PtB (P4/nmm, tetragonal) by hybrid DFT (HSE06) -> density of states within about 0.2 eV of the Fermi level 0.279 states/eV per atom
CaZrIr2 (P4/mmm), -1.5% biaxial strain in the (001) plane by r²SCAN+SOC -> volume 18.5 Å³/atom
CaMgZn2Al (I-4m2, tetragonal) by SG4 -> density of states within about 0.2 eV of the Fermi level 0.490 states/eV per atom
YCdCu (I4mm) by DFT (PBEsol) -> resistivity times mean free path, ρλ (mean over directions) 11.25 10⁻¹⁶ Ω m², resistivity times mean free path, ρλ (in the basal plane) 10.83 10⁻¹⁶ Ω m², resistivity times mean free path, ρλ (along c) 12.20 10⁻¹⁶ Ω m², Poisson's ratio (Hill average) 0.336, longitudinal speed of sound in a polycrystal 3.918 km/s, transverse speed of sound in a polycrystal 1.948 km/s
V5Mo (P-3m1, trigonal), -1.2% biaxial strain in the (0001) plane by DFT (r2SCAN) (remark: without LO-TO splitting) -> highest zone-center phonon frequency 290 cm-1
RbMgP (P4/nmm, tetragonal) by DFT (PBEsol) -> elastic Debye temperature 284.6 K
Al3PBiSb (P3m1) by N12 -> volume 26.3 Å³/atom
Pd3Pt3Cu2 (Immm, orthorhombic) by AM05 -> calculated band gap 0.00 eV
CdMgS2 (Pmn21, orthorhombic) by vdW-DF3-opt1 -> formation energy -1.14 eV/atom
Al3Rh2 (P-3m1) by AM05 -> density of states within about 0.2 eV of the Fermi level 0.572 states/eV per atom
Y2SiS (P4/mmm, tetragonal), on the lattice of Y2SiSe by DFT (LDA) -> density of states within about 0.2 eV of the Fermi level 0.210 states/eV per atom, mean Fermi velocity 5.585 10⁵ m/s
CsHSe (Ama2) by hybrid DFT (HSE06) -> calculated smallest direct gap 3.800 eV
Cd4ZnSe2Te3 (R3m, rhombohedral) by DFT (PBEsol) -> lowest optical phonon at the zone centre (negative if imaginary) 21.71 cm⁻¹
HfPtSi (F-43m, cubic) by DFT (PBEsol) -> lowest optical phonon at the zone centre (negative if imaginary) 184.6 cm⁻¹, mean electronic relative permittivity 15.29, long-wavelength refractive index (mean over directions) 3.910, birefringence (extraordinary less ordinary index) 0.000
MgSnN2 (P3m1, trigonal) by rMS-RPBEl -> volume 14.5 Å³/atom
NbWTiO9 (P3m1, trigonal) by hybrid DFT (HSE06) -> formation energy -1.92 eV/atom
In4As3Sb (R3m, rhombohedral), -0.5% biaxial strain in the (0001) plane by N12 (remark: without LO-TO splitting) -> highest zone-center phonon frequency 214 cm-1
CuInC4N4 (P-43m, cubic) by hybrid DFT (HSE06) -> calculated smallest direct gap 4.740 eV
KNa2CaH5 (Immm, orthorhombic) by r²SCAN+D4 -> static dielectric constant 69.2
Cu3Sn (I4/mmm, tetragonal) by DFT (PBEsol) -> lowest optical phonon at the zone centre (negative if imaginary) 104.8 cm⁻¹
Zr2TiAu (P42/mmc, tetragonal) by DFT (PBEsol) -> elastic constant C33 262.2 GPa, elastic constant C44 51.23 GPa, Poisson's ratio (Hill average) 0.296, longitudinal speed of sound in a polycrystal 4.840 km/s, transverse speed of sound in a polycrystal 2.603 km/s, elastic Debye temperature 324.8 K
Ta3B2 (P4/mbm, tetragonal) by hybrid DFT (HSE06) -> density of states within about 0.2 eV of the Fermi level 0.212 states/eV per atom
MgAgGaSe3 (Cm, monoclinic) by DFT (PBEsol) (remark: doubtful: the gap is so narrow that the bands may be inverted) -> mean electron effective mass 0.08 m_e
Re4S5Se3 (Cm, monoclinic) by r²SCAN+D3(BJ) -> volume 18.8 Å³/atom